| Crystal | Case | Method | Remark | Result |
|---|---|---|---|---|
| bare W(110) | reaction Et* → CH2=CH2* + H* (ligand's decomposition on a metal; following C2H6 → Et* + H), 1.13 nm² cell | r²SCAN+rVV10 | - | Bader atomic charge Q(H) of the reacting atom in the transition-state structure -0.16 e |
| β-Si3N4(0001) with 6.0 NH2 and 6.0 NH per nm² | reaction N-H* + In(NMe2)3 → N-In(NMe2)2* + HNMe2 (first ligand exchange), 1.50 nm² cell | r²SCAN+rVV10 | charges from the smooth valence density | effective Bader charge at the TS geometry of the H atom taking part in the reaction 0.48 e; effective Bader charge at the TS geometry of the In atom taking part in the reaction 1.61 e |
| otherwise H-covered AlN(0001) | reaction C2H5* + H* → C2H6(g) (recombinative desorption) at two neighbouring top atoms (Al-C2H5 and Al-H), H on three top atoms in four, 1.00 nm² cell | r²SCAN+rVV10 | the saddle covers only part of the step | Bader atomic charge Q(H) of the reacting atom in the transition-state structure -0.29 e; Bader atomic charge Q(C) of the reacting atom in the transition-state structure -0.55 e |
| rutile SnO$_2$(110), hydroxylated with 4.7 terminal OH/nm² and 4.7 bridging OH/nm² | reaction O-H* + InMe2(dmp) → O-InMe(dmp)* + CH4 (first ligand exchange; dmp = 3-dimethylaminopropyl), surface supercell of 1.29 nm² | r²SCAN+rVV10 | other bonds change too; sensitive to the slab's thickness | Bader atomic charge Q(H) of the reacting atom in the transition-state structure 0.50 e; Bader atomic charge Q(In) of the reacting atom in the transition-state structure 1.38 e; Bader atomic charge Q(C) of the reacting atom in the transition-state structure -0.48 e |